Simulation summary

Formula & Symmetry & System & Method & Remark & Result \\
\hline
GeInSbSe & P3m1, no. 156 & - & r2SCAN+rVV10 & - & volume 29.7 Å³/atom \\
La$_{2}$ZrScGe$_{2}$ & Immm, no. 71 & - & PET-OMAD-S (machine-learned potential) & - & volume 24.6 Å³/atom \\
InGa & P4/mmm, no. 123 & - & DFT (PBEsol) & doubtful & mean Fermi velocity 14.82 10⁵ m/s \\
beta-Si$_{3}$N$_{4}$ & P6$_{3}$/m, no. 176 & shear strain of +3.38% between the [0001] and [1$\bar{1}$00] directions & GFN1-xTB (tight binding) & - & energy relative to the unstrained cell 2.889 meV/atom; shear stress 2.413 GPa \\